Simulation summary

- ScCoZn (space group Imma), -2% biaxial strain in the (100) plane: DFT-r2SCAN distance from Co to its farthest first-shell neighbor 3.005 angstrom, perpendicular strain ε⊥ along the (100) normal 2.151 %
- Mn2FeCo (space group Amm2), +0.5% biaxial strain in the (001) plane: DFT-r2SCAN distance from Co to its farthest first-shell neighbor 2.501 angstrom, perpendicular strain ε⊥ along the (001) normal -0.373 %
- PtCo5Al6 (space group Cmmm, orthorhombic): DFT-r2SCAN distance from Co to its farthest first-shell neighbor 2.888 angstrom
- MnFe3Co3 (space group Fmm2, orthorhombic), uniaxial strain ∥ [010]: -1.2%: DFT-r2SCAN distance from Co to its farthest first-shell neighbor 2.497 angstrom, avg. transverse strain εT 0.281 %
- Ru4Rh3Co (space group Pm, monoclinic), biaxially strained by +1.6% in the (001) plane: DFT-PBEsol distance from Co to its farthest first-shell neighbor 2.753 angstrom, perpendicular strain ε⊥ along the (001) normal -0.981 %
- TaMoIr2Co4 (space group Cmmm, orthorhombic): DFT-PBEsol distance from Co to its farthest first-shell neighbor 2.635 angstrom
- CuCoP2O7 (space group C2), at 8 GPa: DFT-PBEsol distance from Co to its farthest first-shell neighbor 2.030 angstrom, volumetric strain -5.183 %
- ZrIrCo (space group Imma), -1.5% biaxial strain in the (010) plane: DFT-r2SCAN distance from Co to its farthest first-shell neighbor 2.496 angstrom, perpendicular strain ε⊥ along the (010) normal 1.125 %
- Zr2CoNiSi2 (space group C2/m, monoclinic), uniaxial strain ∥ [100]: -0.75%: DFT-r2SCAN distance from Co to its farthest first-shell neighbor 2.545 angstrom, avg. transverse strain εT 0.167 %
- HfCoGa2 (space group Cmcm, orthorhombic): DFT-r2SCAN distance from Co to its farthest first-shell neighbor 2.867 angstrom
- CoPd5 (space group Cmmm): DFT-r2SCAN distance from Co to its farthest first-shell neighbor 2.733 angstrom
- Ta4RuCo7 (space group P2/m), -1.2% biaxial strain in the (001) plane: DFT-PBEsol distance from Co to its farthest first-shell neighbor 2.851 angstrom, perpendicular strain ε⊥ along the (001) normal 1.174 %
- C14H12CoN2O10 (space group P-1, triclinic), at 4 gigapascals: r2SCAN+rVV10 distance from Co to its farthest first-shell neighbor 2.074 angstrom, volumetric strain -12.12 %
- Fe3Co3PdNi5 (space group Pmm2, orthorhombic): DFT-PBEsol distance from Co to its farthest first-shell neighbor 2.573 angstrom
- CoIrGe2 (space group P21, monoclinic), uniaxial strain ∥ [001]: -0.8%: DFT-r2SCAN distance from Co to its farthest first-shell neighbor 2.958 angstrom, avg. transverse strain εT 0.373 %
- Mn2Fe4CoNi5 (space group Pmm2, orthorhombic), uniaxial strain ∥ [010]: +0.5%: DFT-PBEsol distance from Co to its farthest first-shell neighbor 2.482 angstrom, avg. transverse strain εT -0.195 %